compound & symmetry & functional & remark & relative total energy (P21/c phase taken as zero) [meV atom⁻¹] \\
\hline
cubic HfO2 & Fm-3m & DFT-PBE & doubtful: it includes the strain energy of another functional's geometry & 80.33 \\